{"formula": "HfTaMoRu", "sg": "No. 99", "xc": "DFT-r2SCAN", "mean density of states in a window of roughly ±0.2 eV centred on EF [states/eV per atom]": 0.707, "mean carrier speed at the Fermi energy [10⁵ m/s]": 4.193, "Drude plasma energy ħω_p averaged over directions [eV]": 5.624, "bare in-plane plasma frequency ωp,ab [eV]": 5.854, "ωp ∥ c [eV]": 5.132, "directionally averaged resistivity–mean free path product [10⁻¹⁶ Ω m²]": 8.625}
{"formula": "SnCd₄Se₂Te₃", "sg": "No. 8", "case": "fixed SnGe₄Se₂Te₃ cell", "xc": "DFT-PBEsol", "mean density of states in a window of roughly ±0.2 eV centred on EF [states/eV per atom]": 0.142}